Formula  Case  Theory  Minimum Hf–O bond length [Å]  Largest bond length d(Hf–O) [Å]  Distance from surface Hf to the bonded N atom of the adsorbate [Å]
monoclinic HfO2(-111) hydroxylated to 2.3 bridged and 2.3 terminal OH groups/nm²  surface Hf atom (bonded to 6 O, and to N of the adsorbate; 1.5 Å below the adsorbate-free surface's top heavy atom) beside intact adsorbed SiH(NMe2)3, surface coverage 0.76 nm⁻²  r²SCAN+rVV10  2.07  2.22  2.53